DFT results

At the DFT (PBEsol) level, grain-boundary diffusion of Ta along the Σ11 (113)[1-10] symmetric tilt boundary of fcc Ir (remark: the same calculation in r2SCAN missed its lab check) shows an activation energy including any defect formation (along [1-10]) of 3.01 eV, an activation energy including any defect formation (along [33-2]) of 4.23 eV, an activation energy in the easiest direction minus the bulk's of -1.73 eV and an activation energy in the easiest direction minus the bulk's, plus the segregation energy of -1.83 eV.
At the rev-vdW-DF2 level, W diffusion in bulk Ru (remark: the same calculation in r2SCAN missed its lab check) shows an activation energy including any defect formation of 5.26 eV.
According to DFT (r2SCAN), grain boundary diffusion of Hf along the Σ5 (210)[001] symmetric tilt grain boundary in fcc Rh (remark: this method missed its lab check; may depend on the cell's width) has an activation energy including any defect formation (along [001]) of 2.28 eV, an activation energy in the easiest direction minus the bulk's of -1.26 eV and an activation energy in the easiest direction minus the bulk's, plus the segregation energy of -1.71 eV.